First-principles data

When Rb₂PdPtO₄ (Amm2, No. 38) is calculated with OFR2, the electronic DOS in a window of about ±0.2 eV centered on the Fermi energy is 0.770 states/eV per atom. We ran PBEsol on AlIn₂N₂P (P3m1, No. 156) (+1.12% shear strain between [11-20] and [1-100]) and found that its electronic DOS in a window of about ±0.2 eV centered on the Fermi energy is 0.123 states/eV per atom, its strain energy is 0.279 meV atom⁻¹ and its shear stress is 0.478 GPa. We ran LDA on Ti3Ag3Pt2 (R-3m) and found that its electronic DOS in a window of about ±0.2 eV centered on the Fermi energy is 1.150 states/eV per atom. We ran r2SCAN on Cs₂KVCl₆ (Fm3̄m, No. 225) (remark: doubtful: the average over energy may be far from the value at the Fermi level itself, and can even change the other way) and found that its electronic DOS in a window of about ±0.2 eV centered on the Fermi energy is 0.793 states/eV per atom. We ran SCAN on MoS2 (P42/mnm) and found that its electronic DOS in a window of about ±0.2 eV centered on the Fermi energy is 0.589 states/eV per atom. When Cr₄Zn₂CP (P3̄m1, No. 164) is calculated with BLYP, the electronic DOS in a window of about ±0.2 eV centered on the Fermi energy is 0.987 states/eV per atom and the spin polarisation of the electronic states near the Fermi level is 0.77 %. We ran PBEsol on CaLaSn₄ (F4̄3m, No. 216) (remark: doubtful) and found that its electronic DOS in a window of about ±0.2 eV centered on the Fermi energy is 0.746 states/eV per atom. We ran r2SCAN on Ba₂UCoO₆ (Fm3̄m, No. 225) (remark: doubtful) and found that its electronic DOS in a window of about ±0.2 eV centered on the Fermi energy is 0.609 states/eV per atom and its spin polarisation of the electronic states near the Fermi level is -98.47 %. When Ti2MoAl3 (Cmmm) is calculated with optB88-vdW, the electronic DOS in a window of about ±0.2 eV centered on the Fermi energy is 0.688 states/eV per atom. When GaIn₄AsSb₄ (R3m, No. 160) (+0.5% uniaxial strain along [0001]) is calculated with OFR2, the electronic DOS in a window of about ±0.2 eV centered on the Fermi energy is 0.068 states/eV per atom. When Nb₅CN₄ (R3̄m, No. 166) is calculated with r2SCAN (remark: doubtful), the electronic DOS in a window of about ±0.2 eV centered on the Fermi energy is 0.442 states/eV per atom. We ran LDA on MnCo₃Al₂ (P4/mmm, No. 123) and found that its electronic DOS in a window of about ±0.2 eV centered on the Fermi energy is 0.585 states/eV per atom, its spin polarisation of the electronic states near the Fermi level is 75.53 %, its maximum local spin moment is 2.421 μ_B, its magnetocrystalline anisotropy energy (MAE, easy axis positive) is 0.002 meV atom⁻¹, its magneto-crystalline anisotropy energy (MAE) per volume (positive values favour an easy axis) is 0.036 MJ/m³ and its μ_orb of the most magnetic element is 0.027 μ_B. When HfNbS₃Te (P3m1, No. 156) (-0.75% uniaxial strain along [1-100]) is calculated with HSE06 (remark: doubtful), the electronic DOS in a window of about ±0.2 eV centered on the Fermi energy is 0.330 states/eV per atom. We ran EV93 on MgCdSn₂O₄ (Cmmm, No. 65) and found that its electronic DOS in a window of about ±0.2 eV centered on the Fermi energy is 0.164 states/eV per atom. When C40 NbSi2 (P6222) (+3% biaxial strain in the (10-10) plane, other dimensions held) is calculated with LDA, the electronic DOS in a window of about ±0.2 eV centered on the Fermi energy is 0.416 states/eV per atom. When LaPtAl (C2/m) is calculated with HSE06, the electronic DOS in a window of about ±0.2 eV centered on the Fermi energy is 0.406 states/eV per atom. When TiMoReSe6 (Cm) (-2.4% biaxial strain in the (010) plane) is calculated with rev-vdW-DF2, the electronic DOS in a window of about ±0.2 eV centered on the Fermi energy is 0.270 states/eV per atom, the strain energy is 8.955 meV atom⁻¹ and the mean in-plane stress σ_∥ (positive = tensile) is -2.934 GPa. When UIr2Ge2 (I4/mmm) is calculated with optB86b-vdW (remark: not the ground state), the electronic DOS in a window of about ±0.2 eV centered on the Fermi energy is 1.616 states/eV per atom, the spin polarisation of the electronic states near the Fermi level is 66.80 % and the maximum local spin moment is 1.986 μ_B. We ran r2SCAN+SOC on La₃In₄Ge₂ (C2/m, No. 12) (+3% biaxial strain in the (001) plane) and found that its electronic DOS in a window of about ±0.2 eV centered on the Fermi energy is 0.388 states/eV per atom. When Sc₄SnTe₃ (Pm3̄m, No. 221) is calculated with r2SCAN, the electronic DOS in a window of about ±0.2 eV centered on the Fermi energy is 0.501 states/eV per atom, the VRH shear modulus G is 38.99 GPa, the aggregate Young's modulus Y (VRH) is 98.14 GPa, the c11 is 161.4 GPa, the c12 is 20.88 GPa and the c44 is 25.71 GPa. When Mg₂TiPb (P4/mmm, No. 123) (on the lattice of Mg2TiHg) is calculated with r2SCAN, the electronic DOS in a window of about ±0.2 eV centered on the Fermi energy is 0.546 states/eV per atom, the average electron speed at the Fermi level is 4.050 10⁵ m/s, the VRH shear modulus G is 55.72 GPa, the aggregate Young's modulus Y (VRH) is 138.7 GPa, the c11 is 155.5 GPa and the c12 is 76.86 GPa. We ran WC on TiVN₂ (R3̄m, No. 166) (-1.2% uniaxial strain along [11-20]) and found that its electronic DOS in a window of about ±0.2 eV centered on the Fermi energy is 0.537 states/eV per atom and its average electron speed at the Fermi level is 4.791 10⁵ m/s. When Ag9Cu (P4/m) (+3% biaxial strain in the (100) plane) is calculated with AM05, the electronic DOS in a window of about ±0.2 eV centered on the Fermi energy is 0.269 states/eV per atom. We ran vdW-DF-C09 on MgTiHgGa (Pmmm) and found that its electronic DOS in a window of about ±0.2 eV centered on the Fermi energy is 0.455 states/eV per atom, its average electron speed at the Fermi level is 4.362 10⁵ m/s, its VRH shear modulus G is 54.43 GPa, its aggregate Young's modulus Y (VRH) is 137.8 GPa, its polycrystalline Poisson's ratio ν (Hill average) is 0.265 and its isotropic aggregate V_P is 4.559 km s⁻¹.